compound  case  theory  remark  segregation energy from the same sort of site in bulk RuAl (negative if bound) at the most stable site [eV]
Al substituting for Ru at the Σ3 (111)[1-10] symmetric tilt grain boundary in CsCl-type RuAl  1.62 solute atoms per nm²  GGA-PBEsol  not checked against measurements  -0.51